orthorhombic calcium zirconium trioxide in Pnma, No. 62, Sr$_{Zr}$ center, 1 out of 8
functional: DFT (r2SCAN)
substitution energy E$_{sub}$: 8.57 eV

BaSbO$_{3}$ in C2/m, No. 12
functional: DFT (PBEsol)
formation energy: -2.16 eV atom⁻¹

PdNb$_{2}$TeSe$_{5}$ in Cm, No. 8
functional: r²SCAN+rVV10
cell volume per atom: 23.1 Å^3/atom

Pd$_{7}$GaAs$_{2}$ in I4/mmm, No. 139, Pb$_{Ga}$ center, 1 out of 5
functional: r²SCAN-L
mean density of states in a window of roughly ±0.4 eV centred on E$_{F}$: 0.394 states/eV per atom

Ca$_{2}$Ir$_{4}$ZnGe$_{3}$ in P$\bar{4}$m2, No. 115, Va$_{Ca}^{×}$ center, calculated in a cell of 30 atoms
functional: hybrid DFT (HSE06)
mean density of states in a window of roughly ±0.4 eV centred on E$_{F}$: 0.267 states/eV per atom

CaZr5N6, (010) film, about 15 Å thick ({110} on the underlying cubic axes), with O for the outermost N
functional: DFT (PBEsol)
workfunction: 3.05 eV

Ta$_{8}$Pt (1 0 0) in I4/mmm, No. 139, film 9.6 angstroms in thickness
functional: r²SCAN+SOC
workfunction: 3.90 eV

WRu4Al3 in I4/mmm
functional: MACE-MPA-0 (machine-learned potential)
lowest optical-branch frequency at the BZ center (negative for an imaginary mode): 117.3 cm⁻¹

SnGe$_{11}$ in Pmm2, No. 25, Va$_{Ge}^{×}$ center (site 2 of 7), calculated in a cell of 24 atoms
functional: DFT (PBEsol)
mean density of states in a window of roughly ±0.4 eV centred on E$_{F}$: 0.220 states/eV per atom

Zn$_{2}$SnS$_{4}$ in P$\bar{4}$2m, No. 111
functional: hybrid DFT (HSE06)
absorption edge at α = 10 μm⁻¹: 3.729 eV
589 nm reflectivity: 17.31 %
n(589 nm): 2.425
extinction coefficient at 589 nm: 0.000
n(193 nm): 3.184
extinction coefficient at 193 nm: 1.558

CaYAgAl in F-43m, (110) surface, 10.2 Å film
functional: PET-OMat-S (machine-learned potential)
specific surface energy: 0.75 J/m²

Pd$_{9}$NiSn$_{2}$ in P4/mmm, No. 123, Pb$_{Sn}$ center, 1 out of 4
functional: hybrid DFT (HSE06)
remark: doubtful: the cells may be in different spin or electronic states, so their differences needn't come from the stated change
net magnetic moment of the simulation cell (spin only): 4.723 Bohr magnetons

ordered Sn$_{0.4}$Ge$_{0.6}$S$_{0.4}$Se$_{0.6}$ in Cm, No. 8, Va$_{S}^{×}$ center (5-fold site), calculated in a cell of 50 atoms
functional: DFT (PBEsol)
mean radial shift ⟨Δr⟩ of the defect's first neighbours (negative if inward): -0.137 Å
displacement d$_{max}$ of the most displaced host atom: 0.280 Å

BeCdHgS3 in P3m1, (11-20) surface, 7.8 Å film
functional: vdW-DF3-opt1
IP: 6.04 eV

BaAgSbSe$_{3}$ (0 1 0) in P2$_{1}$/m, No. 11, film 12.7 angstroms in thickness
functional: HISS+SOC
IP: 5.15 eV

Ba$_{3}$Au$_{4}$ in R$\bar{3}$, No. 148
functional: r²SCAN+SOC
mean density of states in a window of roughly ±0.4 eV centred on E$_{F}$: 0.547 states/eV per atom

Y$_{2}$PtAg (1 1 0) in P4/mmm, No. 123, film 5.0 angstroms in thickness
functional: SCAN+rVV10
workfunction: 3.21 eV

ordered ScNbFeSi$_{1.5}$Ge$_{0.5}$ in Cm, No. 8
functional: hybrid DFT (HSE06)
theoretical band gap E$_{g}$: 0.00 eV

Nb6WCN6 in Cm, O substituting for N (site 3 of 6), 1 in 12
functional: DFT (PBEsol)
mean density of states in a window of roughly ±0.4 eV centred on E$_{F}$: 0.105 states/eV per atom

IrZn$_{15}$ in P$\bar{6}$m2, No. 187, Ag$_{Zn}$ center (site 1 of 5), 1 out of 45
functional: DFT (r2SCAN)
substitution energy E$_{sub}$: -0.03 eV

Ba2PdGe in R3m
functional: PET-MAD-S 1.6 (machine-learned potential)
elastic stiffness coefficient c$_{44}$: 1.70 GPa
ν$_{H}$: 0.336

Ag2GaAl6 in C2/m, (100) surface, 8.5 Å film
functional: DFT (PBEsol)
workfunction: 4.10 eV

YScZnIn (1 1 0) in F$\bar{4}$3m, No. 216, film 7.5 angstroms in thickness
functional: HSE12s
mean density of states in a window of roughly ±0.2 eV centred on E$_{F}$: 0.760 states/eV per atom

ordered In$_{0.5}$Ga$_{0.5}$P$_{0.25}$Sb$_{0.75}$ in Amm2, No. 38, Sb$_{P}^{×}$ center, relative to the pure elements, supercell of 32 atoms
functional: DFT (PBEsol)
defect formation enthalpy ΔH$_{f}$: 0.00 eV

La$_{2}$Au$_{4}$ZnGa$_{3}$ in C222, No. 21
functional: DFT (r2SCAN)
lattice parameter along the a axis: 6.337 Å
unit-cell parameter b: 6.347 Å
c: 10.34 Å

Sc$_{4}$Rh$_{2}$CoZn in R$\bar{3}$m, No. 166, Cu$_{Rh}$ center, 1 out of 8
functional: PET-OMat-S (machine-learned potential)
substitution energy E$_{sub}$: 1.30 eV

Sr$_{6}$Mg$_{2}$N in Fm$\bar{3}$m, No. 225
functional: DFT (PBEsol)
mean density of states in a window of roughly ±0.4 eV centred on E$_{F}$: 0.967 states/eV per atom

Ti$_{2}$PdSi$_{2}$ in P4/mbm, No. 127, Va$_{Pd}^{×}$ center, relative to the pure elements, supercell of 30 atoms
functional: PET-OMat-S (machine-learned potential)
defect formation enthalpy ΔH$_{f}$: 2.77 eV

Ba4S3O in P-43m
functional: DFT (PBEsol)
cell volume per atom: 36.9 Å^3/atom

Na$_{2}$TlPO$_{4}$ (1 0 0) in I$\bar{4}$2m, No. 121, film 8.4 angstroms in thickness
functional: hybrid DFT (HSE06)
IP: 6.43 eV

ZnAs2 in P21/c, Li substituting for Zn (site 1 of 2), 1 in 8
functional: DFT (r2SCAN)
lattice parameter along the a axis: 9.413 Å
unit-cell parameter b: 7.754 Å
c: 7.816 Å
average nearest-neighbor distance at the 4-coordinate dopant site: 2.444 Å
ΔV/V (per-atom volumes): -0.056 %

CeCoGe3 in I4mm, (100) surface, 4.3 Å film
functional: PET-OMat-S (machine-learned potential)
specific surface energy: 0.89 J/m²